gas-phase reaction BiCl2I → BiCl2 + I | PBE0-D3(BJ) | Bi-L bond length in the reactant (L = leaving ligand, bound through I) 2.782 Å | total Wiberg-Mayer bond index to the leaving ligand 0.98 | relaxed stretching force constant of the bond being broken 141 N/m | q$_{Bader}$(LG), reactant (LG = leaving group) -0.34 e | vertical bond dissociation energy, electronic energy only 244 kJ mol⁻¹
rutile TiO$_2$ with 3 Sc substituting for Ti and 1 Sc interstitial per 16 formula units, lowest arrangement found, stress-free, space group P1, the ideal rutile cell's axes a ≤ b, single domain at 0 K and fixed strain | PBEsol (remark: the same calculation in r2SCAN+rVV10 missed its lab check; the rutile cell can't hold a distortion that may lower it; undoped rutile TiO2 comes out much too soft) | c-axis relative permittivity between −1 and +1 MV/cm 60.8 | induced polarization at 1 MV/cm in the stiffer direction along the c axis 5.26 μC/cm2 | stored energy density U for a 1 MV/cm field in the less polarizable sense of the c axis 2.62 J/cm³ | P(1 MV/cm) − P(0) along c in the softer sense 5.33 μC/cm2 | stored energy density at 1 MV/cm along c (softer field polarity) 2.67 J/cm³